First-principles data

interstitial hydrogen in amorphous indium gallium zinc oxide (In:Ga:Zn = 2:1:3), site-averaged
functional: r2SCAN + transition-state theory
remark: a learned potential made the glass; not checked against measurements; in r2SCAN it would probably ionise first at some sites
log10 of the hop rate (s⁻¹) for the lowest-barrier H jump between metal atoms, charge state -1, 100 °C: 3.5
log10 of the hop rate (s⁻¹) for the lowest-barrier H jump between metal atoms, charge state -1, 250 °C: 6.3
log10 of the hop rate (s⁻¹) for the lowest-barrier H jump between metal atoms, charge state -1, 400 °C: 7.9

amorphous SiO2 with one OH group to six Si (modelled as Si36O75H6), one H2O molecule, at one cell's bottleneck, in a ring of 12 Si and 12 O atoms, centred 2.13 Å from the nearest atom of the undisturbed glass, closest contact H to O 1.93 Å
functional: r2SCAN+rVV10
remark: not checked against measurements; the glass is a bond-switching model; a lower path may be missing
permeation activation energy E_P (maximum along the most favorable pathway through the glass, measured from the free gas): 0.10 eV
diffusion energy barrier ΔE_diff (top of the easiest pathway through the glass, with the lowest-energy site as zero): 0.85 eV
permeation-barrier zero-point correction ΔE_ZPE: 0.11 eV